First-principles data

formula & system & functional & remark & Arrhenius desorption energy E$_{des}$ of the gaseous product, T = 250 °C [eV] & base-10 logarithm of the product desorption rate constant in s⁻¹ at 250 °C \\
\hline
a-SiO$_2$ with an OH site density of 4.1 sites/nm² & reaction [C2H3O2]* + Zr(NMe2)4 → NMe2* + [C2H3O2]Zr(NMe2)3 (Zr(NMe2)4 = tetrakis(dimethylamido)zirconium) at a full inhibitor layer of acetic acid (bound by AcOH + OH* → C2H3O2* + H2O; 3.4 per nm²), at a gas pressure of 10 Pa, in a 1.45 nm² simulation cell & transition-state theory on optB88-vdW//r2SCAN+rVV10 & not checked against measurements; one patch of a glass that a learned potential made; the slab has a lower form; with estimated vibrations & 1.15 & 10.1 \\